Calculated properties

formula & symmetry & system & method & remark & result \\
\hline
Sn₄S₅Se₃ & Cm, no. 8 & - & MACE-MPA-0 (machine-learned potential) & - & average volume per atom 25.3 Å³/atom \\
CuO (cupric oxide) & P4₂/mmc, no. 131 & -1.2% uniaxial strain along [001] & CHGNet 0.3.0 (machine-learned potential) & - & frequency of the lowest Γ-point optical mode (negative values denote imaginary frequencies) 134.7 cm⁻¹ \\
IrRhO₄ & Cmmm, no. 65 & +1.12% shear strain between [100] and [001] & LAK & - & DOS within ~0.2 eV of EF 0.511 states/eV per atom \\
ZrGeSi₄N₈ & Pm, no. 6 & - & GFN1-xTB (tight binding) & without LO-TO splitting & top zone-centre optical mode 996 cm⁻¹ \\
LaYTe3 & P3m1 & - & PBEsol & - & effective mass of electrons 0.37 m₀ \\
Mg2Zn2SeTe3 & R3m & - & PET-OMAD-S (machine-learned potential) & without LO-TO splitting & top zone-centre optical mode 300 cm⁻¹ \\
GeHfO4 & P63mc & - & LDA & - & effective mass of electrons 0.70 m₀ \\
AlB₂N₃ & Fmm2, no. 42 & - & rev-vdW-DF2 & - & average volume per atom 10.9 Å³/atom \\
FeLi₂Na₃F₈ & R3̄m, no. 166 & - & PBE+U & - & formation enthalpy -2.94 eV per atom \\
ZrTaTi2Si4 & Pmmm & -3.6% biaxial strain in the (100) plane, other dimensions held & PBEsol & - & mean nearest-neighbor separation 2.570 Å; d_min(Zr–first shell) 2.609 Å; first-shell Zr bond distance (max.) 2.840 Å \\
Ga₂Zn₃Ag₃ & Amm2, no. 38 & - & LDA & doubtful & DOS within ~0.2 eV of EF 0.264 states/eV per atom \\
AlGaAs₂ & R3m, no. 160 & -2.4% biaxial strain in the (0001) plane & PBEsol & - & cell parameter a 3.915 Å; unit-cell parameter c 39.77 Å; crystallographic density Dx 4.652 g/cm³; mean nearest-neighbor separation 2.420 Å; d_min(Al–first shell) 2.420 Å; first-shell Al bond distance (max.) 2.457 Å \\
Fe3Li & Pm-3m & - & PBEsol & without LO-TO splitting & top zone-centre optical mode 553 cm⁻¹ \\
AgTaO3 & Pm-3m & - & LDA & - & effective mass of electrons 0.33 m₀ \\
ReInBa₂O₆ & Fm3̄m, no. 225 & - & SevenNet-0 (machine-learned potential) & - & average volume per atom 14.5 Å³/atom \\
SnF₂Br₂ & Cmmm, no. 65 & +2.4% biaxial strain in the (010) plane & PET-OMAD-S+D3(BJ) (machine-learned potential) & - & average volume per atom 27.7 Å³/atom \\